Computed values

* MnGe<sub>4</sub>Se<sub>5</sub> in I4, tetragonal: HSE06 hybrid DFT maximum local spin moment 4.470 Bohr magnetons
* Mn2Ga2Si in P-3m1, (0001) surface, 5.0 Å film: HSE06 hybrid DFT maximum local spin moment 3.937 Bohr magnetons
* OsK<sub>2</sub>Cs<sub>2</sub>O<sub>4</sub> in C2/m, monoclinic: DFT (PBEsol) maximum local spin moment 0.894 Bohr magnetons
* Tl<sub>2</sub>FrF<sub>7</sub> in Cmmm, orthorhombic, neutral interstitial H, simulation box of 30 atoms: ωB97X (remark: doubtful: differences from other cells or methods may come from unequal k-meshes, smearings or other settings) maximum local spin moment 0.371 Bohr magnetons
* OsTl<sub>2</sub>NiO<sub>6</sub> in Fm-3m, cubic: optB86b-vdW (remark: not the ground state; doubtful: the moment doesn't fit the electron count, so bands are partly filled on this k-mesh) maximum local spin moment 1.591 Bohr magnetons
* (001) Np<sub>2</sub>Se<sub>5</sub> surface in P4<sub>2</sub>/nmc, tetragonal, 5.2 Å thick: DFT (PBEsol) (remark: doubtful: the k-mesh, or the interpolation on it, may be too coarse) maximum local spin moment 3.441 Bohr magnetons
* (110) AlRuCrHf surface in F-43m, cubic, 15.4 Å thick: HSE06 hybrid DFT maximum local spin moment 3.618 Bohr magnetons
* low-temperature chromium triiodide, sheet, 1-layer: r2SCAN+rVV10 maximum local spin moment 3.167 Bohr magnetons, μ<sub>orb</sub> of the most magnetic element 0.058 Bohr magnetons